Benchmark for α-Ca

Grüneisen parameter at 300 K. Calculations give 1.032 with DFT-r2SCAN, 0.997 with DFT (LDA), 1.055 with DFT-PBEsol, 1.098 with DFT-PBE and 1.117 with PET-OMAD-S (machine-learned potential). Measurements give 1.16, 1.1 (298 K, approximate), 1.09 (298 K, heat capacity taken from Debye model, expansion and bulk modulus) and 1.14 (fcc).